Computed values

| formula | symmetry | case | theory | substitution energy [eV] |
|---|---|---|---|---|
| YRu3B2 (yttrium ruthenium boride) | Cmmm, No. 65 | substitutional zirconium on the yttrium site (Zr(Y)), -1.6% biaxial strain in the (10-10) plane, 1/6 doping | r2SCAN | -0.12 |